First-principles data

Compound  Symmetry  Case  Functional  Calculated bandgap energy [eV]
WOBr3  C2/m  +2% uniaxial strain along [100]  vdW-DF-cx  0.00